DFT results

* 4H-SiC, Mg–Ga defect pair (Mg_{Si}–Ga_{Si}), 4H polytype, charge 0, Cs symmetry, local vibrational mode: the 2nd highest of 3, mostly of atoms other than the defect's Mg, in a phonon gap: RPBE at r2SCAN's lattice (remark: its lab check passed, but had no case like this) ν_harm 646 1/cm
* amorphous InGaZnO4 with 6.9 OH per nm², band of the antisymmetric Ga-O stretch of O bonded to three Ga and Zn (mixed with the Zn-O stretch of O bonded to three Ga and Zn; one mode per cell) at the reacting site before the step O-GaMe2* + H2O → O-GaMe(OH)* + CH4 (earlier: GaMe3 binds at O-H and loses Me as CH4), 1.2 nm² cell: PBEsol (remark: such values missed their lab check in r2SCAN+rVV10; one small patch, and a learned potential made the glass; noisy force constants; less sure, as it couples to atoms that were held) ν̃_harm 551 1/cm